{"formula": "Li4LaPd2", "sg": "P42/mnm", "case": "(211) facet", "xc": "r2SCAN", "E_vac − E_F [eV]": 2.96}